DFT results

Calculations on triclinic C18H8B2N4O4 [P-1] with r²SCAN + spin-orbit coupling yield a r2SCAN+SOC band gap of 0.54 eV.
With r²SCAN + spin-orbit coupling, we obtain for monoclinic PdSe2 a r2SCAN+SOC band gap of 0.15 eV. Measurements on PdSe2 (distorted pyrite-type orthorhombic, Pbca) find a band gap of 0.4 eV.
With r²SCAN + spin-orbit coupling, we obtain for monoclinic Cd3Se2S [Cc] a r2SCAN+SOC band gap of 1.13 eV.
With r²SCAN + spin-orbit coupling, we obtain for tetragonal Ra(OH)Br·2H2O [P4/nmm] a r2SCAN+SOC band gap of 5.29 eV.
Calculations on tetragonal Cs2CaMgBi2 [P-4m2] with r²SCAN + spin-orbit coupling yield a r2SCAN+SOC band gap of 0.69 eV.
Calculations on monoclinic RbYBe2F8 [C2/m] with r²SCAN + spin-orbit coupling yield a r2SCAN+SOC band gap of 7.50 eV.
Calculations on monoclinic Na2Sc2HfSe6 [C2/m] with r²SCAN + spin-orbit coupling yield a r2SCAN+SOC band gap of 1.25 eV.
Calculations on monoclinic C7H3AgN2O6 [P2_1/c] with r²SCAN + spin-orbit coupling yield a r2SCAN+SOC band gap of 1.14 eV.
With r²SCAN + spin-orbit coupling, we obtain for monoclinic ordered SiSe0.5S1.5 [Cm] a r2SCAN+SOC band gap of 2.81 eV.
Calculations on triclinic C19H15O2P [P-1] with r²SCAN + spin-orbit coupling yield a r2SCAN+SOC band gap of 2.57 eV.
Calculations on Ca2BiScO6 [P21/c] with r²SCAN + spin-orbit coupling yield a r2SCAN+SOC band gap of 2.72 eV.
Calculations on orthorhombic AgSbSCl2 [Cmcm] with r²SCAN + spin-orbit coupling yield a r2SCAN+SOC band gap of 1.01 eV.
With r²SCAN + spin-orbit coupling, we obtain for Ca2LuNbO6 [P21/c] a r2SCAN+SOC band gap of 3.60 eV.
Calculations on monoclinic Cs2Pt(SeO3)2 [C2/m] with r²SCAN + spin-orbit coupling yield a r2SCAN+SOC band gap of 2.00 eV.
Calculations on tetragonal KScCl2F2 [P4/mmm] with r²SCAN + spin-orbit coupling yield a r2SCAN+SOC band gap of 4.81 eV.
Calculations on SiH2Cl6 [C2/c] with r²SCAN + spin-orbit coupling yield a r2SCAN+SOC band gap of 6.17 eV.